Formula & Symmetry & Functional & Result & expt. \\
\hline
TlLu2AsSe2 & R-3m & r2SCAN+rVV10 & total magnetic moment per atom 0.00 μB/atom & - \\
CuCoO(PO4) & C2/c & r2SCAN+U & total magnetic moment per atom 0.00 μB/atom & - \\
K2PdBr5 & P4/m & HSE & computed E_g (direct) 1.14 eV & - \\
Fe4MnLi3O8 & #1 & r²SCAN & formation energy from the elements -1.80 eV per atom & - \\
Ga2AuLa & #63 & r2SCAN+rVV10 & mass per unit volume 9.09 g/cm3; energy relative to competing phases 44 meV per atom; cohesive energy 4.28 eV per atom; D(E_F) 0.50 per eV per atom & - \\
ditungsten trinitride & #166 & r2SCAN+rVV10 & total magnetic moment per atom 0.00 μB/atom & - \\
defect chalcopyrite mercury gallium telluride & - & r2SCAN+rVV10 & mass per unit volume 6.34 g/cm3; energy relative to competing phases -20 meV per atom; cohesive energy 2.75 eV per atom & density 6.42 g/cm³ (tetragonal defect chalcopyrite type, directly measured density) \\
U4Li3O12 & #146 & r²SCAN & mass per unit volume 7.60 g/cm3; energy relative to competing phases 23 meV per atom; cohesive energy 6.38 eV per atom & - \\